Calculations on a substitutional thallium atom in silicon (Si) (charge 0, spin 1/2, about C3v symmetry, nucleus: Si with 4 Si at 2.33 to 2.36 Å, 2.33 Å from the atom with the most spin, mean of 3 alike) with PBEsol on HSE06 geometries (remark: probably depends on the cell's size; the isotropic part lacks core polarization) yield an isotropic ²⁹Si hyperfine coupling a of 1.52 MHz and an axial ²⁹Si hyperfine coupling b (A∥ = a + 2b) of -2.08 MHz.
With DD-PBE0 on HSE06 geometries, we obtain for P on Si's site next to a vacancy of N in beta-Si3N4 (P63/m) (charge +1, spin 1/2, on the N site with 3 Si at a mean 1.74 Å, about C1 symmetry, nucleus: Si with 4 N at 1.72 to 1.75 Å, 2.91 Å from the atom with the most spin) (remark: this charge is never the stable one; the isotropic part lacks core polarization) an isotropic ²⁹Si hyperfine coupling a of -22.3 MHz and an axial ²⁹Si hyperfine coupling b (A∥ = a + 2b) of -2.00 MHz.
Calculations on an oxygen interstitial in 4H-silicon carbide (4H polytype, charge -1, spin 1/2, about Cs symmetry, nucleus: Si with 4 C at 1.87 to 1.89 Å, 2.73 Å from the atom with the most spin, mean of 2 alike) with HSE06 (remark: this charge is never the stable one; probably depends on the cell's size; rough, as it's sensitive to the k-mesh; the isotropic part lacks core polarization) yield an isotropic ²⁹Si hyperfine coupling a of -18.6 MHz and an axial ²⁹Si hyperfine coupling b (A∥ = a + 2b) of -1.76 MHz.
Calculations on a missing oxygen atom adjacent to a nitrogen-on-oxygen antisite defect in sinoite (disilicon dinitride oxide) (charge 0, spin 1/2, about Cs symmetry, nucleus: Si with 3 N at 1.75 to 1.77 Å, 3.02 Å from the atom with the most spin, mean of 2 alike) with DD-PBE0 on HSE06 geometries (remark: the isotropic part lacks core polarization) yield an isotropic ²⁹Si hyperfine coupling a of 2.01 MHz and an axial ²⁹Si hyperfine coupling b (A∥ = a + 2b) of -0.51 MHz.
With PBEsol on HSE06 geometries, we obtain for a platinum interstitial in α-quartz silica (charge +1, spin 1/2, about C2 symmetry, nucleus: Si with 4 O at 1.59 to 1.68 Å, 2.92 Å from the atom with the most spin, mean of 2 alike) (remark: the isotropic part lacks core polarization) an isotropic ²⁹Si hyperfine coupling a of 1.26 MHz and an axial ²⁹Si hyperfine coupling b (A∥ = a + 2b) of -0.39 MHz.
Calculations on a hydrogen interstitial adjacent to a hydrogen interstitial in hafnium silicate (HfSiO<sub>4</sub>) (I4<sub>1</sub>/amd, tetragonal) (charge -1, spin 1/2, about C2 symmetry, nucleus: Si with 2 H at 1.58 Å and 4 O at 1.70 to 1.74 Å, 1.58 Å from the atom with the most spin) with r2SCAN on HSE06 geometries (remark: this charge is never the stable one; the isotropic part lacks core polarization) yield an isotropic ²⁹Si hyperfine coupling a of 24.0 MHz and an axial ²⁹Si hyperfine coupling b (A∥ = a + 2b) of -13.3 MHz.